{"compound": "C₂₀H₁₇NO₈S₂", "space_group": "P1, triclinic", "method": "r2SCAN+rVV10", "elastic tensor component C11 [GPa]": 10.5, "elastic tensor component C12 [GPa]": 9.4, "elastic tensor component C13 [GPa]": 9.7, "elastic tensor component C22 [GPa]": 26.2, "elastic tensor component C23 [GPa]": 3.7, "elastic tensor component C33 [GPa]": 23.9}
{"compound": "Sc4MgCuGa2", "space_group": "R-3m", "method": "DFT-r2SCAN", "elastic tensor component C11 [GPa]": 155, "elastic tensor component C12 [GPa]": 53.9, "elastic tensor component C13 [GPa]": 29.9, "elastic tensor component C33 [GPa]": 178, "elastic tensor component C44 [GPa]": 40.4, "elastic tensor component C14 [GPa]": -15.0}
{"compound": "Al₃Er₅Ge₄Ni₃", "space_group": "Pmmn, orthorhombic", "method": "DFT-r2SCAN", "elastic tensor component C44 [GPa]": 67.3, "elastic tensor component C55 [GPa]": 87.4, "elastic tensor component C66 [GPa]": 98.6}
{"compound": "Ca₆F₃N₂O", "space_group": "C2/m, monoclinic", "method": "DFT-r2SCAN", "elastic tensor component C11 [GPa]": 166, "elastic tensor component C12 [GPa]": 43.0, "elastic tensor component C13 [GPa]": 33.5, "elastic tensor component C22 [GPa]": 130, "elastic tensor component C23 [GPa]": 25.5, "elastic tensor component C33 [GPa]": 148}
{"compound": "Ag4Al3", "space_group": "Immm", "method": "DFT-r2SCAN", "elastic tensor component C11 [GPa]": 144, "elastic tensor component C12 [GPa]": 93.3, "elastic tensor component C13 [GPa]": 68.2, "elastic tensor component C22 [GPa]": 124, "elastic tensor component C23 [GPa]": 94.4, "elastic tensor component C33 [GPa]": 180}
{"compound": "C₇H₁₄ClN₁₀O₆Sm", "space_group": "P1̄, triclinic", "method": "r2SCAN+rVV10", "elastic tensor component C45 [GPa]": -4.4, "elastic tensor component C46 [GPa]": -4.9, "elastic tensor component C56 [GPa]": -1.9}
{"compound": "Cu₃F₅O", "space_group": "P1̄, triclinic", "method": "DFT-r2SCAN", "elastic tensor component C11 [GPa]": 112, "elastic tensor component C12 [GPa]": 71.6, "elastic tensor component C13 [GPa]": 79.2, "elastic tensor component C22 [GPa]": 114, "elastic tensor component C23 [GPa]": 69.1, "elastic tensor component C33 [GPa]": 176}
{"compound": "FeMoP", "space_group": "Pnma, orthorhombic", "method": "DFT-r2SCAN", "elastic tensor component C11 [GPa]": 453, "elastic tensor component C12 [GPa]": 216, "elastic tensor component C13 [GPa]": 173, "elastic tensor component C22 [GPa]": 440, "elastic tensor component C23 [GPa]": 187, "elastic tensor component C33 [GPa]": 514}